First-principles data

Compound & Symmetry & System & Functional & Remark & Formation energy per atom relative to the parent bulk crystal at 0 K [eV per atom] & Effective surface energy γ$_{eff}$ at 0 K (excess energy per nominal area) [J/m^2] \\
\hline
Mo & Im-3m & free-standing 0.45 nm thick (110) film, 2 atomic layers & PBEsol on rescaled r²SCAN geometries & not checked against measurements & 1.303 & 3.02 \\